Computed values

Crystal & Symmetry & Case & Functional & Result \\
\hline
TiTa4W5 & P4/mmm & - & vdW-DF-cx & average DOS within approximately ±0.2 eV of the Fermi level 0.903 states/eV per atom \\
NiScSi$_3$ (100) surface & Cmmm, no. 65 & 7.6 Å film & GGA-PBEsol & average DOS within approximately ±0.2 eV of the Fermi level 0.493 states/eV per atom \\
NiRu$_3$Mo$_2$ & P$\bar{6}$m2, no. 187 & - & DFT-LDA & average DOS within approximately ±0.2 eV of the Fermi level 1.163 states/eV per atom; largest atomic spin magnetic moment 0.001 μ_B \\
SnNiLa$_3$ (10$\bar{1}$0) surface & P6$_3$/mmc, no. 194 & 12.8 Å film & GGA-PBEsol & average DOS within approximately ±0.2 eV of the Fermi level 1.081 states/eV per atom \\
PdRuLaSi$_2$ & I$\bar{4}$m2, no. 119 & - & HSE & average DOS within approximately ±0.2 eV of the Fermi level 0.315 states/eV per atom \\
In$_4$Rh$_5$Mn & P4/mmm, no. 123 & - & HSE & average DOS within approximately ±0.2 eV of the Fermi level 0.184 states/eV per atom; spin polarization ratio near the Fermi energy 6.46 %; largest atomic spin magnetic moment 4.327 μ_B \\
PdMoHf$_2$ (110) surface & P4/mmm, no. 123 & 9.3 Å film & HISS & average DOS within approximately ±0.2 eV of the Fermi level 0.584 states/eV per atom \\
Au$_2$Y & I4/mmm, no. 139 & - & r²SCAN & average DOS within approximately ±0.2 eV of the Fermi level 0.354 states/eV per atom; mean Fermi speed 6.690 10⁵ m/s \\